{"formula": "Mg6SSe2Te3", "sg": "Pm", "case": "(100)-plane biaxial strain: -2.4%", "xc": "DFT-r2SCAN", "a [Å]": 7.717, "b-axis length [Å]": 4.253, "unit-cell parameter c [Å]": 10.38, "density [g/cm³]": 3.504, "avg. NN distance r_NN [Å]": 2.577, "d_min(S–first shell) [Å]": 2.457}
{"formula": "CuRhScZr", "sg": "F-43m", "case": "3 GPa", "xc": "DFT-r2SCAN", "a [Å]": 6.458, "density [g/cm³]": 7.465, "avg. NN distance r_NN [Å]": 2.796, "d_min(Zr–first shell) [Å]": 2.796, "maximum first-shell Zr–neighbour separation r_max [Å]": 2.796, "ΔV/V [%]": -2.086}
{"formula": "AuAlS2", "sg": "C2/c", "case": "+0.75% biaxial strain in the (001) plane", "xc": "DFT-r2SCAN", "a [Å]": 14.62, "b-axis length [Å]": 3.581, "unit-cell parameter c [Å]": 6.140, "density [g/cm³]": 6.264, "avg. NN distance r_NN [Å]": 2.344, "d_min(Al–first shell) [Å]": 2.377}
{"formula": "CdIn2N4Si", "sg": "I-42m", "xc": "DFT-HSE06", "a [Å]": 4.902, "unit-cell parameter c [Å]": 8.993, "density [g/cm³]": 6.548, "avg. NN distance r_NN [Å]": 1.919, "d_min(N–first shell) [Å]": 1.757, "maximum first-shell N–neighbour separation r_max [Å]": 1.757}
{"formula": "CdCu2GeTe4", "sg": "I-42m", "measured": "a = 6.14 Å (tetragonal, XRD), density = 6.12 g/cm³ (stannite, 300 K, X-ray)", "xc": "DFT-r2SCAN", "a [Å]": 6.182, "unit-cell parameter c [Å]": 12.00, "density [g/cm³]": 5.958, "avg. NN distance r_NN [Å]": 2.614, "d_min(Cd–first shell) [Å]": 2.839, "maximum first-shell Cd–neighbour separation r_max [Å]": 2.839}
{"formula": "BMg2Pd2Pt4", "sg": "I4/mmm", "xc": "DFT-r2SCAN", "a [Å]": 5.652, "unit-cell parameter c [Å]": 8.237, "density [g/cm³]": 13.29, "avg. NN distance r_NN [Å]": 2.243}
{"formula": "CdPb2S3", "sg": "Immm", "case": "(001)-plane biaxial strain: -0.8%", "xc": "DFT-r2SCAN", "a [Å]": 4.023, "b-axis length [Å]": 5.847, "unit-cell parameter c [Å]": 12.39, "density [g/cm³]": 7.097, "avg. NN distance r_NN [Å]": 2.800, "d_min(S–first shell) [Å]": 2.721}
{"formula": "ordered In0.6Ga0.4P", "sg": "Imm2", "xc": "DFT-r2SCAN", "a [Å]": 4.037, "b-axis length [Å]": 20.20, "unit-cell parameter c [Å]": 5.745, "density [g/cm³]": 4.528, "avg. NN distance r_NN [Å]": 2.424}
{"formula": "GeSi3C6", "sg": "Cm", "case": "at 15 GPa", "xc": "DFT-r2SCAN", "a [Å]": 16.45, "b-axis length [Å]": 2.759, "unit-cell parameter c [Å]": 4.171, "density [g/cm³]": 4.142, "avg. NN distance r_NN [Å]": 1.685, "d_min(Si–first shell) [Å]": 1.806}
{"formula": "C8Mo2Si3Ti3", "sg": "P3m1", "xc": "DFT-r2SCAN", "a [Å]": 3.178, "unit-cell parameter c [Å]": 21.96, "density [g/cm³]": 4.461, "avg. NN distance r_NN [Å]": 1.947}
{"formula": "La4Au2Zn3Ag3", "sg": "Fmm2", "xc": "DFT-r2SCAN", "a [Å]": 7.570, "b-axis length [Å]": 9.316, "unit-cell parameter c [Å]": 16.23, "density [g/cm³]": 8.527, "avg. NN distance r_NN [Å]": 2.852}
{"formula": "LiHfRhGe", "sg": "F-43m", "xc": "DFT-r2SCAN", "a [Å]": 6.181, "density [g/cm³]": 10.15, "avg. NN distance r_NN [Å]": 2.676}